Simulation summary

compound	space group	system	theory	remark	result
MoNb2Ni	P4/mmm	-	LDA	doubtful: it includes the strain energy of another functional's geometry	formation energy -0.08 eV/atom
AuPSr(100) surface	I-4m2	8.6 Å thick film	PBEsol	-	E_surf 0.98 J/m²
Sr2Pt3NiAl4	P-4m2	neutral Al-on-Sr antisite, 30-atom cell	OFR2	-	electronic density of states near the Fermi level (within about 0.4 eV) 0.527 states/eV per atom
InO3Si	P-31m	-	r2SCAN	-	formation energy -2.37 eV/atom
TaZn8(110) surface	I4/mmm	11.6 Å thick film	HISS	-	work function Φ 4.25 eV
In4Pd(001) surface	P4/nbm	5.8 Å thick film	CHGNet 0.3.0 (machine-learned potential)	-	E_surf 0.11 J/m²
WSi3C4	Cm	(010) surface, 4.6 Å film	PBEsol	-	E_surf 2.22 J/m²
orthorhombic tungsten diphosphide	-	Al substituting for W (AlW), dopant: Al, 12.5%	HSE06	-	electronic density of states near the Fermi level (within about 0.4 eV) 0.136 states/eV per atom
Cd3HgO6Zn2	C2/m	-	r2SCAN	doubtful: the cell and its end members may not have kept one structure	enthalpy of mixing ΔH_mix from the R-3m end members CdHgO2 and CdZnO2 58.74 meV/atom
RhSbZn	F-43m	neutral Rh vacancy (VRh), 24-site supercell, all Δμ = 0 relative to the elemental phases	r2SCAN+rVV10+SOC	doubtful: it includes the strain energy of another functional's geometry	formation energy E_f 1.29 eV
Co5Ga	C2/m	-	r2SCAN	-	a-axis length 7.991 Å; cell parameter along the b axis 3.549 Å; c lattice constant 5.051 Å; D_calc 8.922 g/cc; average distance from each atom to its closest neighbor 2.477 Å; angle between the a and c axes of the conventional cell 108.8 degrees
MgYAu2	P4/mmm	(110) surface, 9.6 Å film	PET-OMat-S (machine-learned potential)	-	E_surf 0.74 J/m²
Ni3Ti2(001) surface	Cmcm	4.3 Å thick film	r2SCAN	-	electronic density of states near the Fermi level (within about 0.2 eV) 0.922 states/eV per atom
stannite CZTSe	-	vanadium substituting for Cu, 1-in-8 replacement	r2SCAN	-	ΔE_sub 0.30 eV
CdF6MgRb2	Fm-3m	neutral Rb vacancy (VRb), periodic cell with 30 atoms	r2SCAN+D4	-	calculated maximum gap around the Fermi energy 5.975 eV; calculated highest occupied to lowest unoccupied eigenvalue gap 0.000 eV
BCrMo	P4/nbm	-	PBEsol	-	electronic density of states near the Fermi level (within about 0.4 eV) 0.753 states/eV per atom